Calculated properties

When WCrO6 [Imma] is calculated with r2SCAN, the heat of formation is -1.8 eV/atom.

When NaLiTaNbO6 [C2] is calculated with B3LYP (remark: doubtful: it includes the strain energy of another functional's geometry), the mixing energy relative to Li2TaNbO6 and Na2TaNbO6 in the C2 structure is -4.558 meV per atom.

We ran PBEsol on the N_Ge defect in GeSi7 [R3] (1 out of 4) and found that its unit-cell parameter a is 9.217 Å, its cell length c is 5.678 Å, its mean distance between the dopant and its 4 nearest neighbours is 1.944 Å and its volume change per atom is -4.859 %.

We ran r2SCAN on a (11-20)-oriented surface of AuYS2 [P3m1] (t_film = 11.0 Å) and found that its electron affinity is 3.2 eV.

When Sn3GeTe2Se2 [Cm] is calculated with PET-OMat-S (machine-learned potential), the volume per atom is 30 Å³/atom.

We ran PBE on a (0001)-oriented surface of potassium phosphide (K3P) [P63/mmc] (t_film = 15.2 Å) and found that its γ_surf is 0.2 J m⁻².

When the P_Se⁰ defect (3-fold site) in a sheet of AgP2BiSe6 (supercell size: 30 atoms) is calculated with r2SCAN, the WF is 5.7 eV.

We ran PBEsol on HfTiCSi [Pm] and found that its average DOS within approximately ±0.4 eV of the Fermi level is 0.412 states/eV per atom.

We ran HSE06@PBE on Li substituting for Na in NaNbS2 [P63/mmc] (1 in 8) and found that its calculated widest gap in the density of states around EF is 1.031 eV and its calculated ε(lowest unoccupied) − ε(highest occupied) is 1.031 eV.

When a (10-10)-oriented surface of Ge3Si [P63mc] (H-terminated 3.4 Å slab) is calculated with HSE06@PBE, the calculated smallest direct gap is 2.416 eV.

We ran PBE+D3(BJ) on an atomically thin sheet of BiSbI6 [R3] (2-layer stack) and found that its cleavage energy is 0.2 J m⁻².

We ran PBEsol on fluorite-type platinum dialuminide (remark: doubtful) and found that its average DOS within approximately ±0.4 eV of the Fermi level is 0.343 states/eV per atom.

We ran rigid-ion Morse (force field) on BaSr2Ti3O9 [P-3m1] and found that its C44 is 80.08 GPa, its ν_VRH is 0.266, its longitudinal wave velocity of the polycrystalline aggregate is 7.332 km s⁻¹, its transverse wave speed cT in a polycrystalline solid is 4.142 km s⁻¹ and its elastic-constant Debye temperature TD is 593.7 K.

When Ti2MoWC2N2 [Pm] is calculated with PBEsol, the average DOS within approximately ±0.4 eV of the Fermi level is 0.482 states/eV per atom, the spin polarization ratio near the Fermi energy is -0.72 % and the maximum site-projected spin moment is 0.199 Bohr magnetons.

We ran SevenNet-0 (machine-learned potential) on the (010) surface of Pt3NiSi4 [P21/m] (8.8 Å film) and found that its γ_surf is 0.9 J m⁻².

We ran vdW-DF-C09 on HfGeZrTiO8 [Pm] and found that its conduction-band effective mass is 0.80 mₑ.